DFT results

FeSi-type OsSi; DFT (r2SCAN); theoretical minimum direct band gap: 0.669 eV; vs expt.: band gap = 0.34 eV (direct)